Simulation summary

r2SCAN + spin-orbit coupling predicts that TiVCrFe in P4mm has a Cr orbital magnetic moment (spin quantization axis along a) of -0.005 μ_B and a Fe orbital magnetic moment (spin quantization axis along a) of 0.039 μ_B.
r2SCAN + spin-orbit coupling predicts that CrIr$_{2}$Ti$_{3}$ in P4/mmm has an orbital moment per Cr atom (M ∥ c) of 0.002 μ_B, an orbital moment per Ir atom (M ∥ c) of 0.004 μ_B, a Cr orbital magnetic moment (spin quantization axis along a) of 0.006 μ_B and an Ir orbital magnetic moment (spin quantization axis along a) of 0.001 μ_B.
r2SCAN + spin-orbit coupling gives Fe$_{2}$NiRh$_{9}$ in P4/mmm an orbital moment per Fe atom (M ∥ c) of 0.057 μ_B and a Fe orbital magnetic moment (spin quantization axis along a) of 0.062 μ_B.
r2SCAN + spin-orbit coupling predicts that RhPd3 in I4/mmm has an orbital moment per Rh atom (M ∥ c) of 0.115 μ_B and a Rh orbital magnetic moment (spin quantization axis along a) of 0.110 μ_B.
r2SCAN + spin-orbit coupling gives CrFe$_{3}$Sc$_{2}$ in P6$_{3}$/mmc an orbital moment per Sc atom (M ∥ c) of -0.005 μ_B, an orbital moment per Cr atom (M ∥ c) of -0.017 μ_B, an orbital moment per Fe atom (M ∥ c) of 0.052 μ_B, a Sc orbital magnetic moment (spin quantization axis along a) of -0.006 μ_B, a Cr orbital magnetic moment (spin quantization axis along a) of -0.019 μ_B and a Fe orbital magnetic moment (spin quantization axis along a) of 0.047 μ_B.
r2SCAN + spin-orbit coupling gives Co$_{2}$PtTi$_{3}$ in P4/mmm a Pt orbital moment for magnetization along [110] of 0.010 μ_B.
r2SCAN + spin-orbit coupling predicts that Hf2Co3Al in P63/mmc has a Co orbital magnetic moment (spin quantization axis along a) of 0.027 μ_B and a Co orbital moment for magnetization along [120] of 0.032 μ_B.
r2SCAN + spin-orbit coupling predicts that CoMnRh$_{6}$ in P4/mmm has an orbital moment per Mn atom (M ∥ c) of 0.023 μ_B, a Mn orbital moment for magnetization along [110] of 0.025 μ_B and a Co orbital moment for magnetization along [110] of 0.083 μ_B.
r2SCAN + spin-orbit coupling predicts that Ni$_{3}$SiW$_{2}$ in P6$_{3}$/mmc has an orbital moment per W atom (M ∥ c) of -0.016 μ_B.
r2SCAN + spin-orbit coupling gives FeRh$_{7}$ in Fm$\bar{3}$m an orbital moment per Fe atom (M ∥ c) of 0.057 μ_B and a Fe orbital magnetic moment (spin quantization axis along a) of 0.063 μ_B.
r2SCAN + spin-orbit coupling predicts that FePdSi in P4/nmm has an orbital moment per Fe atom (M ∥ c) of 0.046 μ_B and a Fe orbital magnetic moment (spin quantization axis along a) of 0.047 μ_B.
r2SCAN + spin-orbit coupling predicts that Ni$_{4}$RhY in Cmmm has an orbital moment per Rh atom (M ∥ c) of 0.033 μ_B, an Y orbital magnetic moment (spin quantization axis along a) of -0.004 μ_B and a Rh orbital magnetic moment (spin quantization axis along a) of 0.028 μ_B.
r2SCAN + spin-orbit coupling predicts that C2H12Fe2N2O10P2 in P21/c has an orbital moment μ$_{L}$ of Fe for spins parallel to [1 0 −0.01] of 0.015 μ_B and a μ$_{orb}$ of Fe (spins ∥ b) of 0.016 μ_B.
r2SCAN + spin-orbit coupling gives Fr$_{3}$O$_{4}$Pt in I4/mmm an orbital moment per Pt atom (M ∥ c) of -0.003 μ_B and an orbital moment per O atom (M ∥ c) of 0.029 μ_B.
r2SCAN + spin-orbit coupling gives Co$_{3}$Ge$_{2}$Mn in P$\bar{3}$m1 an orbital moment per Mn atom (M ∥ c) of 0.016 μ_B and a Mn orbital magnetic moment (spin quantization axis along a) of 0.015 μ_B.
r2SCAN + spin-orbit coupling predicts that FeGe$_{2}$La$_{6}$ in P$\bar{6}$2m has a Fe orbital moment for magnetization along [120] of 0.040 μ_B.